Computed values

monoclinic zirconia, Mn-on-Zr substitution, charge -2, spin 5/2, about C1 symmetry, nucleus: Zr with 7 O at 1.97 to 2.33 Å, 3.85 Å from the atom with the most spin / PBEsol on HSE06 geometries (remark: hardly checked against measurements for such a metal; the isotropic part is numerically unsure by about 3 MHz; the isotropic part lacks core polarization) / isotropic hyperfine parameter a for zirconium-91: -1.48 MHz
MgO (Fm-3m), N on O's site next to N on O's site, charge +2, D2h symmetry, atom: the other of the defect's two N, with 1 N and 4 Mg as neighbours / r2SCAN meta-GGA / highest local vibrational mode (LVM) frequency with only this atom allowed to move: 939 cm⁻¹ / ν̃_E (intermediate-stiffness axis, all other atoms fixed): 607 cm⁻¹ / lowest vibrational wavenumber from the single-atom partial Hessian (all other atoms frozen): 386 cm⁻¹
Ti2AlC (P6_3/mmc), vanadium diffusion by exchange with a vacancy, starting from V on Al's site and a vacancy of Al, whose lowest pair has V moved to Ti's site / PBEsol on r2SCAN geometries (remark: not checked against measurements; the host rearranges differently round the pair and the lone vacancy) / binding energy of the solute–vacancy pair (positive values mean binding): 0.49 eV
O/W(110) (2×1), 0.5 ML in threefold hollow sites, gain peak (mostly the C-H stretch of CH3 bonded to N; the higher in wavenumber of 2 such) in the infrared difference spectrum (after less before, reacting groups only, field normal to the surface, 20 cm-1 line width) of the step SiMe3(NMe2) → SiMe3* + NMe2*, 1.1 nm² cell / r2SCAN+rVV10 (remark: not checked against measurements; the product may have lower forms) / gain in integrated IR intensity per cell, taken as that of one line of matching height: 19 km/mol
Ia-3 In2O3 with 9.5×10²⁰ Ce atoms/cm³ occupying 3.12% of the In positions, periodic array of neutral dopants, site beside 6 O, at the undoped r2SCAN lattice, site symmetry 2, no spin-orbit coupling / TASK on r2SCAN geometries (remark: not checked against measurements; another form is close in energy, and other methods may prefer it; dopant states pin the Fermi level, so the carrier count is an estimate) / projection of the CBM state onto Ce: 0.4 % / difference in conduction band edge energy between spin channels (minority minus majority): 0.003 eV
4H-silicon carbide (P6_3mc), Ca-on-C substitution, 4H polytype, hexagonal (h) C site, charge +2, Ca relaxed off the site, no free-carrier scattering, averaged over directions / PBEsol (partly with r2SCAN force constants) + T-matrix and Boltzmann transport (remark: the same calculation in r2SCAN missed its lab check on dopants that give free carriers; the defect's scattering is probably a little low; may not be converged in the phonon mesh; rough, as it's largely extrapolated to long waves; rough, as its electronic state depends on the k-points) / phononic thermal conductivity at room temperature with 1 × 10²¹ defects per cubic centimetre: 50.7 W/(m K)
a shorted capacitor of polar (Pca21) Hf0.5Zr0.5O2 (001) between Mo(110) electrodes, 8 cation planes thick, ordered alloy, bcc Mo strained to fit the film, abrupt single-domain model, polarization counted from cubic fluorite, with 1/2 O removed for each outermost cation at its top interface, at the bottom electrode / PBEsol with a finer k-mesh on r2SCAN+rVV10 geometries (remark: the same calculation in r2SCAN+rVV10 missed its lab check; includes any change in the interface's bonding) / n-type Schottky barrier for P away from the electrode relative to P toward it: 0.00 eV
adsorbate-free Cu (111) facet, surface Cu atom (bonded to 9 Cu, and to C of the adsorbate; level with the adsorbate-free surface's top heavy atom; one of 3 alike) beside intact adsorbed C2H5, coverage 1.14 per nm² / RPBE ΔSCF on r2SCAN+rVV10 geometries / EB(Cu 2p3/2) (EF = 0, calibrated to one experimental line): 932.63 eV / Cu 2p3/2 relative binding energy (substrate line set to zero): -0.18 eV
amorphous In-Zn oxide (In:Zn = 5:1), O atom (bonded to 4 In; 3.84 Å from the defect) at an O vacancy holding two H (charge 0; as two H on metals; the missing O was bonded to 3 In; nearest metals In at 2.0 Å, In at 2.3 Å, In at 2.5 Å, Zn at 2.9 Å and In at 3.4 Å) / r2SCAN meta-GGA (remark: such values missed their lab check; a learned potential made the glass) / ¹⁷O quadrupolar coupling constant C_Q: 2.42 MHz / EFG asymmetry parameter η: 0.55
H diffusion along the coincidence interface of Mo(110) with N-terminated wurtzite AlN(000-1), matched at 6:5 surface cells, rotated by 19.5°, AlN strained by 1.4% and -0.6% / r2SCAN meta-GGA (remark: this method missed its lab check; an idealized interface) / Em of interstitial H along [-111]: 0.71 eV / Em of interstitial H along [1-12]: 0.71 eV
the reactant complex of the gas-phase ligand exchange TiH3Br + AlH3 → TiH4 + AlH2Br, singlet / ωB97X-D3(BJ) / Mayer bond index of the additional H–Al bond joining the two reactants: 0.59 / Hirshfeld fragment charge (first reactant): -0.17 e
ZnO (P63mc) with Ti on 6.25% of the Zn sites (2.6×10²¹ cm⁻³), periodic array of neutral dopants, at the undoped r2SCAN lattice, site symmetry m, no spin-orbit coupling / HSE06 on r2SCAN geometries (remark: not checked against measurements; another form is close in energy, and other methods may prefer it) / Fermi level relative to the conduction band minimum of the undoped host at the same electron concentration with a jellium background: 1.854 eV
gallium arsenide, interstitial P, charge -1 / DFT (PBEsol) (remark: from a small supercell, whose images affect the defect strongly) / P self-force constant along the softest principal axis: 6.1 eV/Å² / intermediate principal on-site spring constant k_mid of phosphorus: 10.3 eV/Å² / largest eigenvalue of the on-site force-constant matrix of P: 15.7 eV/Å²
gas-phase dissociative ionization e⁻ + W(vtms)(CO)4 → W(CO)4 + SiMe3(vinyl)⁺ + 2 e⁻, vtms: vinyltrimethylsilane / B2GP-PLYP-D3(BJ)//ωB97X-D3(BJ) (remark: not checked against measurements) / thermodynamic threshold energy at 0 K: 11.39 eV
cluster of 3 ruthenium atoms on hydroxylated monoclinic HfO2(-111) with terminal and bridging OH densities of 2.3 and 2.3 per nm², lowest form found, unreacted with the surface / r2SCAN+rVV10 (remark: this method missed its lab check; the intact adatom is only metastable; rests on an intact structure that is metastable against reacting with the surface) / energy per atom to break the cluster up completely into isolated adatoms on the surface: 0.79 eV / detachment energy of one atom to an isolated adatom: 1.75 eV
breaking of the Sn-O bond in a cluster model of SnO2, SnF3-OSn(OH)3, on reaction with OH⁻ in the aqueous phase, 3 further explicit waters, etchant at 1 mol/L, hydrolysis / LC-ωPBE-D3(BJ)/SMD//B3LYP-D4 (remark: this method missed its lab check; includes the metal's uptake of water; the metal may hold too few waters; forms with a further bridge, which can be much lower, were left out) / complexation free energy at 25 °C (reactant complex minus separated reactants): -240.0 kJ mol⁻¹ / ΔG‡ (Sn–O cleavage, 25 °C, vs. separated reactants): -166.8 kJ mol⁻¹ / free energy of the product complex with respect to the isolated reactants at 25 °C: -198.9 kJ mol⁻¹
H-saturated Si(100)-2×1 (two H per dimer, one on each Si), band of the antisymmetric C-H stretch of CH3 bonded to C (12 modes per cell) at the reacting site after the step Si-H* + Hf(NEt2)4 → Si-Hf(NEt2)3* + HNEt2, 1.2 nm² cell / r2SCAN+rVV10 (remark: the product may have lower forms) / harmonic band position averaged over modes with intensities as weights: 3095 cm⁻¹ / anharmonic frequency (Morse estimate): 2966 cm⁻¹ / ν̃_harm with H replaced by ²H: 2292 cm⁻¹
β-Si3N4(0001) with 6.0 NH2 and 6.0 NH per nm², band of the Si-N stretch of NH2 bonded to Si (mixed with the motion of the slab's own bonds; one mode per cell) at the reacting site before the step N-H* + B2H6 → N-B2H5* + H2, 1.5 nm² cell / DFT (PBEsol) (remark: such values missed their lab check in r2SCAN+rVV10) / harmonic vibrational frequency: 821 cm⁻¹
initially clean α-Al2O3(1-102) after 1:2 replacement of oxygen by fluorine (6.6 O nm⁻² replaced), reaction O(surface) + 2 HF(g) → 2 F(surface) + H2O(g), 1.22 nm² cell / RPBE//r2SCAN+rVV10 (remark: not checked against measurements; a rebuilt layer, which a real surface needn't reach) / cumulative average reaction energy up to this coverage, starting from zero: -1.81 eV / ΔEr averaged over the coverage interval starting at 4.1 nm⁻² and ending at this coverage: -1.67 eV
reaction Ru(C2H5)Cp(CO)2* → Ru(C2H5)(CO)2* + (Cp)* on Ru(0001) precovered with 10.1 O per nm², 1.59 nm² cell / rev-vdW-DF2 (remark: a lower path may have been missed; DFT didn't follow the whole path) / breaking Ru-C bond distance at the TS: 2.20 Å / transition-state imaginary-mode wavenumber with immobile slab atoms, sign dropped: 45 cm⁻¹ / Bader charge on the adsorbate in the transition state (net): 0.39 e / ZPE correction to the forward barrier: -0.06 eV
H/InN(0001), reaction H2O(g) + H* → OH* + H2(g) (exchange with a surface group; the molecule's H atom bonds to the surface group's H atom, and the rest of the molecule stays on the surface) at a surface In atom, H on three top atoms in four, 1.30 nm² cell / transition-state theory on RPBE//r2SCAN+rVV10 (remark: not checked against measurements) / log10 of the gas-surface reaction rate in s⁻¹ per free site at a reactant gas pressure of 1 Torr and 550 °C: 2.3 / log10 of the gas-surface reaction rate in s⁻¹ per free site at a reactant gas pressure of 1 Torr and 700 °C: 2.4 / log10 of the rate constant in s⁻¹ from the adsorbed state at 400 °C: 8.7 / log10 of the rate constant in s⁻¹ from the adsorbed state at 550 °C: 9.5 / log10 of the rate constant in s⁻¹ from the adsorbed state at 700 °C: 10.0
zinc blende Zn0.67Mg0.33O doped with Al on 8.33% of cation sites, charge-compensated by cation vacancies on 4.17% of cation sites, stress-free, one quasi-random Zn26Mg16Al4O48 cell / r2SCAN+rVV10 / effective number of nearest neighbors of O: 3.7 / mean O bond length: 1.938 Å
niobium trialuminide (I4/mmm), D022 structure, in hydrostatic tension / r2SCAN meta-GGA / length of the most stretched Nb–Al bond at 10% mean linear strain: 3.171 Å / length of the most stretched Nb–Al bond at 12% mean linear strain: 3.232 Å / length of the most stretched Nb–Al bond at 14% mean linear strain: 3.293 Å / length of the most stretched Nb–Al bond at 16% mean linear strain: 3.354 Å / length of the most stretched Nb–Al bond at 18% mean linear strain: 3.417 Å / length of the most stretched Nb–Al bond at 20% mean linear strain: 3.480 Å
fluorinated bixbyite Y2O3(111), F areal density 3.1 × 10¹⁴ cm⁻², ligand transfer F* + TiCl4 → Cl* + TiFCl3, which hands Cl to a top Y atom (originally bonded to 3 O and 3 F), 1.94 nm² cell / r2SCAN+rVV10 (remark: the reagent may bind far more strongly at the surface's O; the saddle covers only part of the step) / ZPVE correction to the activation barrier from the adsorbed state: -0.02 eV
amorphous GaZnO_x (Ga/Zn = 5/1), O atom (bonded to 3 Ga at 1.80 to 1.93 Å), defect-free, quenched sample 7 / HSE06 on r2SCAN geometries (remark: such values missed their lab check; a learned potential made the glass) / ¹⁷O quadrupolar coupling constant C_Q: 5.75 MHz
isolated slab with 6 metal-atom layers built from bulk P42/nmc ZrO2 in the (101) orientation, indexed on a 3.6 × 3.6 × 5.2 Å cell, bare, doped with 1 Zn for Zr and 1 O vacancy per 45 Å² cell, dopants in the second cation layer / r2SCAN+rVV10 (remark: not checked against measurements) / average change in bond vectors upon doping, cation layer 1 counted from the surface near the dopants: 0.52 Å / average change in bond vectors upon doping, cation layer 2 counted from the surface near the dopants: 0.33 Å / average change in bond vectors upon doping, cation layer 3 counted from the surface near the dopants: 0.10 Å / average change in bond vectors upon doping, cation layer 4 counted from the surface near the dopants: 0.02 Å / average change in bond vectors upon doping, cation layer 5 counted from the surface near the dopants: 0.01 Å / average change in bond vectors upon doping, cation layer 6 counted from the surface near the dopants: 0.01 Å
a single Au adatom on monolayer 1T-PtS2 / transition-state theory on rev-vdW-DF2 with r2SCAN+rVV10's prefactor (remark: the same calculation in r2SCAN+rVV10 missed its lab check on barriers) / adatom hop rate per path along the easy diffusion direction at 25 °C: 7.9e+08 s⁻¹ / adatom hop rate per path along the easy diffusion direction at 100 °C: 3.2e+09 s⁻¹ / adatom hop rate per path along the easy diffusion direction at 250 °C: 1.5e+10 s⁻¹ / adatom hop rate per path along the easy diffusion direction at 400 °C: 3.7e+10 s⁻¹
RuCp2/Ni(111) (clean surface), coverage 1.20 per nm², intact / r2SCAN+rVV10 (remark: this method missed its lab check; partly dissociated, with a bond stretched by over 18%; at best metastable, as a reacted form is lower in r2SCAN+rVV10) / adsorption energy, defined as E(adsorbate/surface) − E(surface) − E(free adsorbate): -1.34 eV
CoSi2(111) without adsorbates, its outer trilayer consisting of one Co plane between two Si planes, surface Co atom (bonded to 7 Si, and to Cl of the adsorbate; 0.5 Å below the adsorbate-free surface's top heavy atom; one of 2 alike) beside intact adsorbed MoCl5, coverage 0.91 per nm² / PBEsol ΔSCF on r2SCAN+rVV10 geometries (remark: its lab check passed, but had no case like this; at best metastable, as a reacted form is lower) / Co 2p3/2 relative binding energy (substrate line set to zero): -0.26 eV
B-Nb2O5 (C2/c), Ag on Nb's site / r2SCAN with HSE06 band edges (remark: less sure for a partly filled d or f shell; an unsure finite-size correction; the host's gap is unsure) / transition level (+6/+5) above Ev: 0.90 eV / transition level (+6/+5) below Ec: 3.16 eV
argutite (germanium dioxide), vacancy–vacancy defect pair (V_{O}–V_{O}), charge +1, spin 1/2, about C2h symmetry, nucleus: O with 3 Ge at 1.88 to 1.93 Å, 1.93 Å from the atom with the most spin, mean of 2 alike / PBEsol on HSE06 geometries / a_iso(¹⁷O): -5.63 MHz / ¹⁷O anisotropic HFCC A_aniso (A∥ = A_iso + 2A_aniso): -0.94 MHz / ¹⁷O quadrupole coupling constant: 8.16 MHz / site spin magnetisation (Voronoi-cell integration): 0.005 electrons
aqueous cleavage of the Si-N bond of Si(NH2)2(OH)-NH2 (a cluster model of silicon nitride) by the HO2⁻ anion with its O-O bond intact, 3 further explicit waters, etchant at 1 mol/L, associative path / LC-ωPBE-D3(BJ)/SMD//B3LYP-D4 (remark: this method missed its lab check) / ΔG(INT3, adduct) vs. separated reactants at 25 °C: 0.7 kJ mol⁻¹ / G_rel of the 4th TS (Si–N bond-breaking step, 25 °C, separated reactants as reference): 8.8 kJ mol⁻¹ / free energy of the product complex with respect to the isolated reactants at 25 °C: -31.9 kJ mol⁻¹